Simulation summary

We ran r²SCAN on SrCa2Ga4 (Immm) (remark: doubtful: the k-mesh, or the interpolation on it, may be too coarse) and found that its shortest center-to-vertex distance in the Ga coordination polyhedron is 2.510 angstrom.
We ran r²SCAN on monoclinic Ga$_{2}$Se$_{3}$ and found that its shortest center-to-vertex distance in the Ga coordination polyhedron is 2.336 angstrom and its longest Ga bond length in the first coordination shell is 2.470 angstrom.
When CaGaAlSe$_{2}$S$_{2}$ (P2$_{1}$) (+1.6% biaxial strain parallel to (010)) is calculated with r²SCAN (remark: doubtful: two programs disagree under PBEsol), the shortest center-to-vertex distance in the Ga coordination polyhedron is 2.275 angstrom.
When Ga4PSb3 (Cm) is calculated with r²SCAN, the shortest center-to-vertex distance in the Ga coordination polyhedron is 2.421 angstrom and the longest Ga bond length in the first coordination shell is 2.680 angstrom.